DFT results

Pt5Cu3 (space group P1) by r2SCAN → mean interband ε2 from 800 to 2500 nm 76
YSc2Sb (space group Cmcm) by r²SCAN+rVV10 → states at Fermi level with spin-orbit coupling 0.85 per eV per atom